Compound; Symmetry; Case; Theory; Result
TaNbV; Imma; -0.75% biaxial strain in the (001) plane; PBE; "distance from vanadium to the furthest atom in its first coordination sphere 2.614 Å; lattice strain Δd/d_0 of the (001) planes 0.824 %"
K2LiVS4; No. 70; (001) plane strained biaxially by -2%; PBEsol; "distance from vanadium to the furthest atom in its first coordination sphere 2.146 Å; lattice strain Δd/d_0 of the (001) planes 1.340 %"
V2TaNbO8; No. 71; uniaxial [001] strain of +0.8%; PBE; "distance from vanadium to the furthest atom in its first coordination sphere 2.055 Å; avg. transverse strain ε_T -0.129 %"
W2MoVS8; No. 25; -; PBE+D3(BJ); distance from vanadium to the furthest atom in its first coordination sphere 2.367 Å
VWN2; No. 31; -; r2SCAN; distance from vanadium to the furthest atom in its first coordination sphere 1.981 Å
TaNb2VO10; No. 6; uniaxial [010] strain of +1%; r2SCAN; "distance from vanadium to the furthest atom in its first coordination sphere 2.014 Å; avg. transverse strain ε_T -0.291 %"
Ti3V2N5; No. 71; -; r2SCAN; distance from vanadium to the furthest atom in its first coordination sphere 2.102 Å
thortveitite-type Zn2V2O7; -; uniaxial [100] strain of -1.2%; r2SCAN; "distance from vanadium to the furthest atom in its first coordination sphere 1.760 Å; avg. transverse strain ε_T 0.405 %"
ZnV2O6; C2; +0.5% uniaxial strain along [001]; PBEsol; distance from vanadium to the furthest atom in its first coordination sphere 1.662 Å
PbV2O6; C2/m; +1.5% biaxial strain in the (001) plane; rev-vdW-DF2; "distance from vanadium to the furthest atom in its first coordination sphere 1.694 Å; lattice strain Δd/d_0 of the (001) planes -0.319 %"
TiVO4; No. 11; (100) plane strained biaxially by -1.5%; PBE; "distance from vanadium to the furthest atom in its first coordination sphere 1.918 Å; lattice strain Δd/d_0 of the (100) planes 1.626 %"
TaVO5; P21/m; +1.2% biaxial strain in the (001) plane; PBEsol; "distance from vanadium to the furthest atom in its first coordination sphere 1.975 Å; lattice strain Δd/d_0 of the (001) planes -0.984 %"